Computed values

AlBiSe [Pnma], on the lattice of AlBiTe / HSE06 / calculated lowest direct bandgap: 1.709 eV / median optical transition energy: 4.269 eV
PbSnZnS₃ [I4mm] / MS-PBEl / volume: 24.4 Å^3/atom
Cd₃FeGe₂O₈ [Pmc2₁] / r2SCAN / magnetic moment per atom: 0.29 μB/atom
CaO, +1.2% uniaxial strain along [110] / PBEsol / calculated energy gap: 3.52 eV; vs observed: unstrained CaO (rocksalt, Fm-3m): band gap 6.9 eV
PuGa₃ [Pm3̄m] / PBEsol / volume: 18.4 Å^3/atom
Sr₆TaO₈ [Fm3̄m], -1% biaxial strain in the (001) plane / HSE06 / near-Fermi-level density of states (DOS, window half-width ≈ 0.4 eV): 0.236 states/eV per atom
InTe, sheet, on the lattice of InSe / LDA (VWN) / calculated lowest direct bandgap: 1.692 eV
LuAlCl₆ [C2] / PET-OMAD-S+D3(BJ) (machine-learned potential) / volume: 24.1 Å^3/atom
ZrCo₂As₂ [P3̄m1] / MACE-MPA-0 (machine-learned potential) / formation energy per atom: -0.56 eV per atom
HoSH [P6̄m2] / BEEF-vdW / magnetic moment per atom: 1.30 μB/atom
Na5CuN2 [I4/mmm], at 2 GPa / HSE06 (remark: doubtful) / calculated lowest direct bandgap: 0.769 eV
Mn₃Co₄Ga [Cmmm] / r2SCAN / magnetic moment per atom: 1.61 μB/atom